Relaxed structures from a DFT study of SiH3Cl adsorbed on Si-terminated C54-TiSi2(111) precovered with 1.7 C6H6 per nm²

They can include metastable forms and reference structures, such as a clean host or a free molecule. Learned potentials proposed many of the starting structures, and made any amorphous part.

A slab (C18ClH21Si65Ti32), relaxed in rev-vdW-DF2 with the first 40 atoms held:
137
Lattice="13.9682 0 0 -5.9337 13.0041 0 0 0 25" pbc="T T F"
Si 10.981 0.555 6
Si 1.509 2.181 6
Si 6.006 3.806 6
Si 10.502 5.432 6
Si 1.03 7.057 6
Si 5.526 8.683 6
Si -3.946 10.308 6
Si 0.551 11.934 6
Si 8.08 1.548 6.934
Si -1.392 3.174 6.934
Si 3.104 4.799 6.934
Si 7.601 6.425 6.934
Si -1.871 8.05 6.934
Si 2.625 9.676 6.934
Si 7.122 11.301 6.934
Si -2.35 12.927 6.934
Ti 13.449 0.798 7.256
Ti 3.977 2.423 7.256
Ti 8.473 4.049 7.256
Ti -0.999 5.674 7.256
Ti 3.498 7.3 7.256
Ti 7.994 8.925 7.256
Ti -1.478 10.551 7.256
Ti 3.019 12.176 7.256
Ti 6.051 0.165 8.19
Ti 10.548 1.791 8.19
Ti 1.076 3.416 8.19
Ti 5.572 5.042 8.19
Ti 10.068 6.667 8.19
Ti 0.597 8.293 8.19
Ti 5.093 9.918 8.19
Ti -4.379 11.544 8.19
Si 1.948 1.04 8.512
Si 6.445 2.666 8.512
Si 10.941 4.291 8.512
Si 1.469 5.917 8.512
Si 5.965 7.542 8.512
Si -3.506 9.168 8.512
Si 0.99 10.793 8.512
Si 5.486 12.419 8.512
Si -1.448 6.99 9.437
Si 8.504 0.45 9.457
Si 13.001 2.082 9.455
Si 3.534 3.706 9.451
Si 8.022 5.327 9.453
Si 3.05 8.582 9.46
Si 7.545 10.21 9.455
Si -1.929 11.84 9.457
Si 4.348 1.294 9.745
Si 8.824 2.917 9.726
Si -0.656 4.564 9.736
Si 3.857 6.17 9.73
Si 8.351 7.798 9.731
Si -1.11 9.437 9.739
Si 3.38 11.044 9.739
Si 7.88 12.675 9.739
Si 10.91 0.659 10.532
Si 1.485 2.285 10.523
Si 5.927 3.915 10.541
Si 10.463 5.562 10.517
Si 0.944 7.16 10.532
Si 5.462 8.793 10.546
Si -4.017 10.429 10.542
Si 0.476 12.045 10.532
Ti 6.816 1.526 11.138
Ti 11.288 3.148 11.11
Ti 1.858 4.78 11.138
Ti 6.339 6.404 11.132
Ti -3.146 8.045 11.132
Ti 5.859 11.284 11.141
Ti 1.356 9.649 11.151
Ti -3.608 12.908 11.159
Ti 13.371 0.928 11.902
Ti 3.905 2.568 11.898
Ti 8.373 4.167 11.896
Ti 3.434 7.439 11.889
Ti 7.911 9.059 11.894
Ti -1.562 10.694 11.905
Ti 2.936 12.309 11.895
Ti -1.076 5.789 11.99
Si -0.298 3.44 12.188
Si 8.236 11.587 12.249
Si 4.7 0.225 12.296
Si 9.189 1.836 12.262
Si 4.226 5.103 12.279
Si 8.717 6.723 12.272
Si -0.775 8.339 12.253
Si 3.737 9.979 12.275
Si 10.528 5.248 12.837
Si 11.075 0.463 12.894
Si 1.594 2.121 12.89
Si 6.095 3.712 12.907
Si 1.153 7.012 12.884
Si 5.62 8.595 12.909
Si -3.858 10.197 12.899
Si 0.647 11.841 12.895
H -0.609 4.676 13.398
Si -1.541 5.857 14.623
H -2.225 7.101 15.115
H 11.759 4.702 15.317
H 3.247 6.249 15.529
H 5.685 6.768 15.596
C 3.971 5.46 15.748
H 8.398 11.572 15.721
H 1.139 0.929 15.845
C 5.336 5.751 15.789
Cl 0.285 5.938 15.792
C 7.672 12.379 15.845
C 0.071 0.701 15.911
H 2.456 3.939 15.949
H -0.64 8.616 15.935
H 1.631 9.617 15.904
C -0.526 9.701 15.949
C 0.75 10.263 15.942
H 5.969 11.05 15.874
C 6.31 12.086 15.935
H 5.822 0.557 16.023
C 3.525 4.157 15.983
H -2.651 10.079 15.998
C -1.655 10.525 15.987
C 0.898 11.654 15.972
C -1.508 11.914 16.021
H 1.895 12.098 15.968
C -0.232 12.478 16.016
H -2.392 12.556 16.041
C 11.318 0.118 16.09
C 13.116 1.738 16.067
H -0.511 2.775 16.117
C 6.258 4.739 16.063
H 7.327 4.964 16.089
C 11.754 1.446 16.158
H 4.319 12.895 16.169
H 11.031 2.256 16.275
C 4.446 3.146 16.263
C 5.812 3.436 16.305
H 4.094 2.13 16.455
H 6.537 2.65 16.529

A slab (C18ClH21Si65Ti32), relaxed in rev-vdW-DF2 with the first 40 atoms held:
137
Lattice="13.9682 0 0 -5.9337 13.0041 0 0 0 25" pbc="T T F"
Si 10.981 0.555 6
Si 1.509 2.181 6
Si 6.006 3.806 6
Si 10.502 5.432 6
Si 1.03 7.057 6
Si 5.526 8.683 6
Si -3.946 10.308 6
Si 0.551 11.934 6
Si 8.08 1.548 6.934
Si -1.392 3.174 6.934
Si 3.104 4.799 6.934
Si 7.601 6.425 6.934
Si -1.871 8.05 6.934
Si 2.625 9.676 6.934
Si 7.122 11.301 6.934
Si -2.35 12.927 6.934
Ti 13.449 0.798 7.256
Ti 3.977 2.423 7.256
Ti 8.473 4.049 7.256
Ti -0.999 5.674 7.256
Ti 3.498 7.3 7.256
Ti 7.994 8.925 7.256
Ti -1.478 10.551 7.256
Ti 3.019 12.176 7.256
Ti 6.051 0.165 8.19
Ti 10.548 1.791 8.19
Ti 1.076 3.416 8.19
Ti 5.572 5.042 8.19
Ti 10.068 6.667 8.19
Ti 0.597 8.293 8.19
Ti 5.093 9.918 8.19
Ti -4.379 11.544 8.19
Si 1.948 1.04 8.512
Si 6.445 2.666 8.512
Si 10.941 4.291 8.512
Si 1.469 5.917 8.512
Si 5.965 7.542 8.512
Si -3.506 9.168 8.512
Si 0.99 10.793 8.512
Si 5.486 12.419 8.512
Si 3.528 3.736 9.438
Si 8.508 0.457 9.45
Si 12.999 2.078 9.454
Si 8.028 5.332 9.46
Si -1.449 6.959 9.453
Si 3.049 8.587 9.455
Si 7.544 10.206 9.457
Si -1.926 11.832 9.458
Si 4.318 1.311 9.737
Si 8.835 2.919 9.732
Si -0.641 4.549 9.734
Si 3.866 6.183 9.736
Si 8.355 7.796 9.739
Si -1.111 9.422 9.744
Si 3.386 11.048 9.74
Si 7.865 12.671 9.727
Si 10.898 0.668 10.534
Si 1.472 2.315 10.521
Si 5.918 3.911 10.527
Si 10.444 5.543 10.541
Si 0.95 7.18 10.531
Si 5.459 8.794 10.543
Si -4.014 10.408 10.544
Si 0.526 12.037 10.518
Ti 6.833 1.529 11.14
Ti 11.316 3.151 11.136
Ti 1.83 4.8 11.132
Ti 6.333 6.397 11.149
Ti -3.131 8.031 11.143
Ti 5.856 11.284 11.137
Ti -3.642 12.903 11.111
Ti 1.367 9.655 11.154
Ti 13.353 0.92 11.897
Ti 8.411 4.182 11.891
Ti -1.075 5.815 11.899
Ti 3.41 7.441 11.892
Ti 7.907 9.055 11.904
Ti -1.559 10.683 11.901
Ti 2.942 12.32 11.898
Ti 3.906 2.546 11.987
Si 4.665 0.198 12.2
Si 9.197 1.849 12.296
Si -0.27 3.477 12.268
Si 4.203 5.094 12.26
Si 8.723 6.721 12.25
Si -0.756 8.342 12.278
Si 3.742 9.973 12.281
Si 8.225 11.589 12.259
Si 1.544 2.007 12.844
Si 11.072 0.464 12.898
Si 6.133 3.763 12.879
Si 10.592 5.322 12.898
Si 1.128 6.966 12.891
Si 5.616 8.578 12.91
Si -3.853 10.22 12.903
Si 0.622 11.86 12.878
H 4.388 1.433 13.393
Si 3.468 2.754 14.604
H 2.75 3.999 15.048
H 2.868 1.618 15.386
H 7.413 5.264 15.511
H 9.403 6.753 15.638
H 7.122 0.53 15.748
Cl 5.32 2.982 15.732
C 7.29 6.327 15.728
H -2.469 8.064 15.733
H -0.57 9.666 15.737
C 8.21 0.463 15.821
C 8.404 7.165 15.797
C -1.447 7.694 15.838
C -0.38 8.595 15.837
H 2.315 11.307 15.752
C 2.909 12.221 15.825
C 8.969 1.632 15.905
H 8.47 2.604 15.895
H 5.143 6.188 15.871
C 6.011 6.849 15.927
H 1.767 8.824 15.941
H 4.794 11.169 15.91
C 4.299 12.142 15.92
C 10.994 0.308 16.007
C 10.36 1.556 16
H -2.041 5.619 15.961
C -1.206 6.323 15.959
C 0.929 8.123 15.953
H 12.082 0.25 16.085
H 10.956 2.469 16.058
C 0.103 5.849 16.072
C 1.171 6.749 16.067
C 8.244 8.525 16.071
H 9.115 9.181 16.129
H 0.295 4.777 16.153
H 2.195 6.377 16.15
C 5.849 8.211 16.202
C 6.966 9.048 16.277
H 4.848 8.617 16.37
H 6.845 10.111 16.497

A slab (C18ClH21Si65Ti32), relaxed in rev-vdW-DF2 with the first 40 atoms held:
137
Lattice="13.9682 0 0 -5.9337 13.0041 0 0 0 25" pbc="T T F"
Si 10.981 0.555 6
Si 1.509 2.181 6
Si 6.006 3.806 6
Si 10.502 5.432 6
Si 1.03 7.057 6
Si 5.526 8.683 6
Si -3.946 10.308 6
Si 0.551 11.934 6
Si 8.08 1.548 6.934
Si -1.392 3.174 6.934
Si 3.104 4.799 6.934
Si 7.601 6.425 6.934
Si -1.871 8.05 6.934
Si 2.625 9.676 6.934
Si 7.122 11.301 6.934
Si -2.35 12.927 6.934
Ti 13.449 0.798 7.256
Ti 3.977 2.423 7.256
Ti 8.473 4.049 7.256
Ti -0.999 5.674 7.256
Ti 3.498 7.3 7.256
Ti 7.994 8.925 7.256
Ti -1.478 10.551 7.256
Ti 3.019 12.176 7.256
Ti 6.051 0.165 8.19
Ti 10.548 1.791 8.19
Ti 1.076 3.416 8.19
Ti 5.572 5.042 8.19
Ti 10.068 6.667 8.19
Ti 0.597 8.293 8.19
Ti 5.093 9.918 8.19
Ti -4.379 11.544 8.19
Si 1.948 1.04 8.512
Si 6.445 2.666 8.512
Si 10.941 4.291 8.512
Si 1.469 5.917 8.512
Si 5.965 7.542 8.512
Si -3.506 9.168 8.512
Si 0.99 10.793 8.512
Si 5.486 12.419 8.512
Si 13.006 2.106 9.448
Si -1.925 11.833 9.446
Si 8.491 0.45 9.453
Si 3.535 3.708 9.459
Si 8.023 5.331 9.453
Si -1.448 6.965 9.453
Si 3.048 8.58 9.457
Si 7.541 10.209 9.452
Si 4.337 1.293 9.735
Si 8.829 2.919 9.725
Si -0.634 4.557 9.738
Si 3.859 6.17 9.737
Si 8.354 7.797 9.74
Si -1.113 9.42 9.734
Si 3.37 11.048 9.728
Si 7.869 12.682 9.751
Si 10.933 0.686 10.533
Si 1.445 2.283 10.527
Si 5.939 3.914 10.538
Si 10.424 5.554 10.533
Si 0.956 7.166 10.541
Si 5.458 8.782 10.548
Si -4 10.41 10.533
Si 0.461 12.044 10.534
Ti 6.814 1.526 11.141
Ti 11.297 3.176 11.131
Ti 1.835 4.778 11.146
Ti 6.336 6.401 11.137
Ti -3.135 8.031 11.143
Ti 1.355 9.659 11.133
Ti 5.841 11.279 11.121
Ti -3.595 12.898 11.114
Ti 3.912 2.56 11.895
Ti 8.39 4.18 11.886
Ti -1.093 5.831 11.896
Ti 3.41 7.427 11.895
Ti 7.907 9.052 11.901
Ti -1.571 10.695 11.881
Ti 2.923 12.288 11.906
Ti 13.398 0.922 12.005
Si 9.223 1.839 12.246
Si 3.728 9.951 12.245
Si 8.206 11.575 12.221
Si 4.673 0.226 12.301
Si -0.309 3.5 12.254
Si 4.221 5.093 12.265
Si 8.703 6.716 12.277
Si -0.766 8.36 12.284
Si 11.016 0.342 12.856
Si 1.61 2.179 12.878
Si 6.098 3.714 12.903
Si 10.582 5.323 12.884
Si 1.112 6.986 12.908
Si 5.615 8.582 12.912
Si -3.867 10.234 12.898
Si 0.624 11.835 12.883
H 12.451 0.841 13.617
Si 0.292 0.231 14.448
H -4.198 12.898 14.701
H 7.541 12.161 15.155
H 6.992 1.263 15.313
H 2.085 4.499 15.341
H 3.652 6.438 15.251
H 8.719 3.05 15.357
H -3.101 7.958 15.429
H -1.36 9.734 15.484
C 8.022 1.018 15.582
C 8.993 2.021 15.601
C 3.127 4.377 15.647
C 4.007 5.461 15.591
C -2.068 7.703 15.681
C -1.09 8.7 15.707
Cl 0.029 1.863 15.85
C 10.318 1.705 15.915
H 11.087 2.481 15.921
H 6.035 6.143 15.904
H 1.673 11.924 15.883
C 2.438 12.704 15.889
C 5.345 5.298 15.96
H -2.492 5.601 15.954
C -1.725 6.379 15.966
C 0.231 8.37 16.02
H 0.999 9.148 16.04
H 2.887 2.289 16.133
C 3.581 3.13 16.082
C 10.668 0.385 16.215
C 3.76 12.386 16.203
C -0.405 6.048 16.278
C 0.573 7.046 16.307
C 5.798 4.05 16.395
H 4.036 11.356 16.439
H 11.701 0.145 16.469
C 4.914 2.969 16.461
H -0.14 5.012 16.501
H 1.602 6.792 16.568
H 6.839 3.922 16.698
H 5.265 1.999 16.818

A slab (C18ClH21Si65Ti32), relaxed in rev-vdW-DF2 with the first 40 atoms held:
137
Lattice="13.9682 0 0 -5.9337 13.0041 0 0 0 25" pbc="T T F"
Si 10.981 0.555 6
Si 1.509 2.181 6
Si 6.006 3.806 6
Si 10.502 5.432 6
Si 1.03 7.057 6
Si 5.526 8.683 6
Si -3.946 10.308 6
Si 0.551 11.934 6
Si 8.08 1.548 6.934
Si -1.392 3.174 6.934
Si 3.104 4.799 6.934
Si 7.601 6.425 6.934
Si -1.871 8.05 6.934
Si 2.625 9.676 6.934
Si 7.122 11.301 6.934
Si -2.35 12.927 6.934
Ti 13.449 0.798 7.256
Ti 3.977 2.423 7.256
Ti 8.473 4.049 7.256
Ti -0.999 5.674 7.256
Ti 3.498 7.3 7.256
Ti 7.994 8.925 7.256
Ti -1.478 10.551 7.256
Ti 3.019 12.176 7.256
Ti 6.051 0.165 8.19
Ti 10.548 1.791 8.19
Ti 1.076 3.416 8.19
Ti 5.572 5.042 8.19
Ti 10.068 6.667 8.19
Ti 0.597 8.293 8.19
Ti 5.093 9.918 8.19
Ti -4.379 11.544 8.19
Si 1.948 1.04 8.512
Si 6.445 2.666 8.512
Si 10.941 4.291 8.512
Si 1.469 5.917 8.512
Si 5.965 7.542 8.512
Si -3.506 9.168 8.512
Si 0.99 10.793 8.512
Si 5.486 12.419 8.512
Si 3.528 3.736 9.436
Si 8.507 0.456 9.45
Si 12.999 2.077 9.453
Si 8.027 5.333 9.46
Si -1.449 6.958 9.454
Si 3.047 8.587 9.456
Si 7.543 10.204 9.459
Si -1.926 11.835 9.454
Si 4.32 1.312 9.734
Si 8.834 2.92 9.731
Si -0.641 4.548 9.733
Si 3.864 6.183 9.737
Si 8.355 7.796 9.739
Si -1.112 9.422 9.736
Si 3.386 11.048 9.743
Si 7.866 12.67 9.727
Si 10.899 0.668 10.53
Si 1.469 2.308 10.52
Si 5.921 3.911 10.53
Si 5.452 8.792 10.537
Si -4.018 10.411 10.529
Si 0.526 12.041 10.527
Si 10.44 5.543 10.551
Si 0.955 7.174 10.551
Ti 6.834 1.531 11.139
Ti 11.317 3.152 11.133
Ti 1.831 4.791 11.13
Ti -3.132 8.035 11.143
Ti 5.853 11.283 11.138
Ti -3.638 12.901 11.114
Ti 6.331 6.4 11.151
Ti 1.364 9.656 11.151
Ti 13.356 0.921 11.893
Ti 8.411 4.185 11.889
Ti -1.083 5.81 11.896
Ti 3.404 7.44 11.898
Ti 7.907 9.053 11.906
Ti -1.555 10.679 11.893
Ti 2.94 12.322 11.899
Ti 3.908 2.536 11.987
Si 4.683 0.183 12.184
Si 4.206 5.091 12.248
Si 9.203 1.852 12.29
Si -0.274 3.476 12.275
Si 8.72 6.719 12.257
Si -0.755 8.336 12.253
Si 3.731 9.977 12.292
Si 8.222 11.592 12.262
Si 1.545 2.016 12.846
Si 11.076 0.462 12.889
Si 6.132 3.754 12.881
Si 10.597 5.33 12.918
Si 1.121 6.947 12.916
Si 5.608 8.595 12.899
Si -3.853 10.225 12.882
Si 0.629 11.847 12.899
H 4.37 1.427 13.395
Si 3.51 2.625 14.627
H 2.898 3.906 15.114
H 2.817 1.501 15.348
H 7.321 5.399 15.567
H 8.336 2.799 15.729
H -1.713 7.782 15.721
H 7.598 0.439 15.839
C 9.079 2.005 15.827
Cl 5.371 2.647 15.751
H 10.765 3.357 15.823
H 4.86 5.66 15.761
C 6.894 6.384 15.771
H 8.812 7.373 15.83
H 0.621 8.643 15.828
C 8.663 0.672 15.89
C 10.439 2.316 15.882
C 5.51 6.531 15.874
C 7.729 7.494 15.917
C -1.529 8.848 15.874
C -0.221 9.332 15.933
C 11.386 1.296 15.996
H 12.45 1.537 16.029
H -3.627 9.35 15.98
C -2.604 9.732 16.01
H 3.354 11.611 16.039
C 3.675 12.655 16.004
C 4.96 7.79 16.127
C 0.01 10.697 16.124
H 5.78 12.17 16.134
C 5.036 12.965 16.057
H 3.876 7.907 16.205
C 7.181 8.752 16.177
C -2.372 11.098 16.194
H 1.034 11.07 16.188
C 5.796 8.9 16.283
H 7.831 9.622 16.294
C -1.065 11.582 16.251
H -3.213 11.789 16.291
H -0.883 12.65 16.398
H 5.364 9.881 16.488

A slab (C18ClH21Si65Ti32), relaxed in rev-vdW-DF2 with the first 40 atoms held:
137
Lattice="13.9682 0 0 -5.9337 13.0041 0 0 0 25" pbc="T T F"
Si 10.981 0.555 6
Si 1.509 2.181 6
Si 6.006 3.806 6
Si 10.502 5.432 6
Si 1.03 7.057 6
Si 5.526 8.683 6
Si -3.946 10.308 6
Si 0.551 11.934 6
Si 8.08 1.548 6.934
Si -1.392 3.174 6.934
Si 3.104 4.799 6.934
Si 7.601 6.425 6.934
Si -1.871 8.05 6.934
Si 2.625 9.676 6.934
Si 7.122 11.301 6.934
Si -2.35 12.927 6.934
Ti 13.449 0.798 7.256
Ti 3.977 2.423 7.256
Ti 8.473 4.049 7.256
Ti -0.999 5.674 7.256
Ti 3.498 7.3 7.256
Ti 7.994 8.925 7.256
Ti -1.478 10.551 7.256
Ti 3.019 12.176 7.256
Ti 6.051 0.165 8.19
Ti 10.548 1.791 8.19
Ti 1.076 3.416 8.19
Ti 5.572 5.042 8.19
Ti 10.068 6.667 8.19
Ti 0.597 8.293 8.19
Ti 5.093 9.918 8.19
Ti -4.379 11.544 8.19
Si 1.948 1.04 8.512
Si 6.445 2.666 8.512
Si 10.941 4.291 8.512
Si 1.469 5.917 8.512
Si 5.965 7.542 8.512
Si -3.506 9.168 8.512
Si 0.99 10.793 8.512
Si 5.486 12.419 8.512
Si 8.505 0.453 9.456
Si 13.004 2.079 9.454
Si 3.531 3.706 9.456
Si 8.028 5.331 9.457
Si -1.444 6.956 9.455
Si 3.052 8.581 9.456
Si 7.547 10.208 9.457
Si -1.923 11.833 9.457
Si 4.335 1.297 9.734
Si 8.834 2.917 9.739
Si -0.64 4.546 9.734
Si 3.856 6.17 9.737
Si 8.351 7.799 9.732
Si -1.117 9.42 9.738
Si 3.378 11.048 9.74
Si 7.874 12.671 9.735
Si 10.909 0.666 10.528
Si 1.443 2.295 10.536
Si 5.938 3.917 10.547
Si 10.44 5.541 10.545
Si 0.962 7.165 10.546
Si 5.456 8.798 10.537
Si -4.012 10.419 10.546
Si 0.489 12.044 10.542
Ti 6.819 1.528 11.137
Ti 11.314 3.149 11.134
Ti 1.843 4.778 11.138
Ti 6.336 6.408 11.136
Ti -3.131 8.03 11.134
Ti 1.363 9.652 11.137
Ti 5.86 11.283 11.14
Ti -3.614 12.909 11.137
Ti 13.368 0.932 11.893
Ti 3.892 2.56 11.904
Ti 8.391 4.183 11.896
Ti -1.083 5.807 11.901
Ti 3.413 7.436 11.899
Ti 7.91 9.06 11.905
Ti -1.558 10.683 11.9
Ti 2.939 12.316 11.907
Si 4.702 0.217 12.242
Si 8.723 6.715 12.234
Si 9.191 1.847 12.283
Si -0.274 3.463 12.254
Si 4.216 5.098 12.274
Si -0.761 8.344 12.277
Si 3.738 9.973 12.274
Si 8.233 11.599 12.274
Si 11.076 0.471 12.885
Si 1.595 2.069 12.898
Si 6.1 3.71 12.907
Si 10.589 5.305 12.903
Si 1.122 6.955 12.907
Si 5.611 8.577 12.896
Si -3.852 10.21 12.905
Si 0.637 11.822 12.898
H 8.086 5.739 15.362
H -2.244 11.987 15.412
H -1.784 7.363 15.53
H 5.381 0.797 15.6
C 7.575 6.663 15.645
H 9.374 7.862 15.586
C 3.375 -0.001 15.662
H 5.626 5.737 15.719
C 4.324 1.019 15.764
H 7.642 2.051 15.766
H 9.831 3.229 15.788
C 6.195 6.66 15.846
C 8.298 7.852 15.774
H -4.656 12.497 15.751
C 2.023 0.285 15.853
C 8.567 1.478 15.862
C 9.796 2.141 15.874
Cl -0.527 4.753 15.877
H 1.63 12.569 15.947
C 8.524 0.085 15.955
C 10.983 1.411 15.979
H 11.942 1.933 15.978
C 10.938 0.015 16.067
C 3.922 2.322 16.066
H 4.666 3.119 16.144
C 7.643 9.035 16.123
H 3.736 11.266 16.107
C 3.775 12.357 16.054
H 5.935 12.449 16.134
C 1.62 1.59 16.154
H 10.677 5.566 16.238
C 5.537 7.845 16.19
H 8.209 9.964 16.222
H 0.562 1.816 16.304
C 2.571 2.609 16.264
H 4.455 7.843 16.342
C 6.263 9.03 16.337
Si -1.945 6.175 16.41
H 2.252 3.628 16.493
H 5.749 9.953 16.612
H -1.711 6.526 17.836

A slab (C18ClH21Si65Ti32), relaxed in rev-vdW-DF2 with the first 40 atoms held:
137
Lattice="13.9682 0 0 -5.9337 13.0041 0 0 0 25" pbc="T T F"
Si 10.981 0.555 6
Si 1.509 2.181 6
Si 6.006 3.806 6
Si 10.502 5.432 6
Si 1.03 7.057 6
Si 5.526 8.683 6
Si -3.946 10.308 6
Si 0.551 11.934 6
Si 8.08 1.548 6.934
Si -1.392 3.174 6.934
Si 3.104 4.799 6.934
Si 7.601 6.425 6.934
Si -1.871 8.05 6.934
Si 2.625 9.676 6.934
Si 7.122 11.301 6.934
Si -2.35 12.927 6.934
Ti 13.449 0.798 7.256
Ti 3.977 2.423 7.256
Ti 8.473 4.049 7.256
Ti -0.999 5.674 7.256
Ti 3.498 7.3 7.256
Ti 7.994 8.925 7.256
Ti -1.478 10.551 7.256
Ti 3.019 12.176 7.256
Ti 6.051 0.165 8.19
Ti 10.548 1.791 8.19
Ti 1.076 3.416 8.19
Ti 5.572 5.042 8.19
Ti 10.068 6.667 8.19
Ti 0.597 8.293 8.19
Ti 5.093 9.918 8.19
Ti -4.379 11.544 8.19
Si 1.948 1.04 8.512
Si 6.445 2.666 8.512
Si 10.941 4.291 8.512
Si 1.469 5.917 8.512
Si 5.965 7.542 8.512
Si -3.506 9.168 8.512
Si 0.99 10.793 8.512
Si 5.486 12.419 8.512
Si 3.525 3.733 9.441
Si -1.926 11.839 9.449
Si 8.503 0.456 9.454
Si 12.996 2.081 9.453
Si 8.032 5.334 9.459
Si -1.446 6.961 9.455
Si 3.049 8.591 9.451
Si 7.544 10.205 9.456
Si 8.834 2.92 9.734
Si -0.641 4.547 9.733
Si 3.861 6.184 9.739
Si 8.354 7.797 9.739
Si -1.118 9.427 9.733
Si 3.381 11.048 9.737
Si 7.865 12.674 9.723
Si 4.336 1.308 9.757
Si 10.898 0.669 10.529
Si 1.451 2.298 10.53
Si 5.946 3.91 10.522
Si 10.438 5.543 10.548
Si 0.96 7.173 10.54
Si 5.451 8.797 10.542
Si -4.014 10.409 10.54
Si 0.495 12.039 10.539
Ti 11.307 3.153 11.128
Ti 1.828 4.785 11.144
Ti 6.334 6.404 11.15
Ti -3.136 8.032 11.139
Ti 1.368 9.657 11.145
Ti 5.856 11.288 11.13
Ti -3.633 12.89 11.091
Ti 6.824 1.528 11.151
Ti 13.359 0.927 11.898
Ti 8.425 4.186 11.891
Ti -1.082 5.813 11.893
Ti 3.4 7.463 11.895
Ti 7.907 9.057 11.9
Ti -1.562 10.681 11.899
Ti 2.933 12.318 11.89
Ti 3.91 2.555 12.022
Si 4.676 0.19 12.214
Si 4.195 5.14 12.234
Si -0.759 8.342 12.236
Si 8.244 11.589 12.234
Si 9.191 1.847 12.292
Si -0.298 3.479 12.271
Si 8.717 6.724 12.27
Si 3.745 9.987 12.286
Si 11.063 0.45 12.888
Si 1.546 2.053 12.861
Si 6.13 3.809 12.861
Si 10.602 5.337 12.913
Si 1.111 6.954 12.9
Si 5.619 8.591 12.907
Si -3.857 10.205 12.907
Si 0.635 11.863 12.905
H 4.54 2.693 13.723
Si 3.596 1.703 14.643
H 2.879 0.389 14.739
H -1.737 7.16 15.339
H 6.575 10.766 15.421
H -0.106 9.035 15.508
H -5.389 12.241 15.516
H 2.92 2.683 15.553
C -2.077 8.155 15.635
C -1.163 9.209 15.727
C 6.463 11.827 15.66
C 7.586 12.655 15.705
Cl 5.375 1.259 15.764
H 5.199 4.325 15.846
H 9.824 7.558 15.814
H 4.308 11.725 15.824
H 2.87 5.205 15.866
C 5.021 5.401 15.914
C 3.714 5.895 15.94
C -3.428 8.379 15.901
C 5.192 12.366 15.877
C 13.375 1.014 15.977
H 0.288 1.659 16.014
H 7.124 5.894 15.963
C 6.103 6.281 15.998
C 10.98 0.728 16.147
C 3.488 7.267 16.072
H 2.466 7.653 16.1
C 5.876 7.653 16.129
C -1.596 10.484 16.097
C 12.105 1.552 16.199
C 4.568 8.146 16.175
H 6.723 8.339 16.212
H -0.887 11.311 16.168
H 9.985 1.147 16.31
H 4.391 9.217 16.291
C -3.864 9.654 16.276
H 11.992 2.619 16.403
C -2.946 10.703 16.38
H 9.049 9.827 16.5
H -3.28 11.698 16.683
